First-principles data

| Formula | Case | Theory | Remark | Isotropic ⁷³Ge hyperfine constant [MHz] | b(⁷³Ge) (hyperfine tensor with A∥ = a + 2b) [MHz] |
|---|---|---|---|---|---|
| diamond-cubic germanium | point defect Co_Ge, at the measured lattice, charge 0, spin 1/2, about C3v symmetry, nucleus: Ge with 1 Co at 2.38 Å and 3 Ge at 2.44 to 2.47 Å, 2.38 Å from the atom with the most spin, mean of 3 alike | DD-PBE0 on HSE06 geometries | may be spin-contaminated; the isotropic part lacks core polarization | 0.76 | 3.33 |